Simulation summary

[PBEsol] AuZr₂(101) surface (I4/mmm), slab thickness = 6.3 Å: work function = 3.6 eV
[PBEsol] ScIn2Al3N6 (P31m): volume = 13 Å³ per atom
[PBEsol] Hg₂CdS₃ (P3m1), Ag substitutional on Hg (site 1 of 2), substitution level 1/8 (remark: doubtful): net spin moment of the cell = 0.415 μB, largest spin moment on one atom = 0.056 μB
[r2SCAN+rVV10] ordered Sc₀.₈In₀.₂N(010) surface (Immm), slab thickness = 9.0 Å: ionization potential = 4.1 eV